O interstitial at the asymmetric Σ33 (-2 -13 5)/(-3 -3 2) grain boundary in bcc Mo (misorientation angle 33.6°) (site ranked 86 of 90 from the most stable by a learned potential, 0.72 solute atoms per nm²) was studied in r2SCAN + Landauer transport (remark: this method missed its lab check on pure metals' clean boundaries), where its added area-specific resistance vs. the undoped boundary equals 0.115 fΩ m², its resistance–area product (RA) equals 0.953 fΩ m², its R̄ (incident from (-2 -13 5) grain) equals 54.0 %, its R̄ (incident from (-3 -3 2) grain) equals 53.3 % and its Landauer conductance per unit area equals 0.5628 ×10¹⁵ S/m².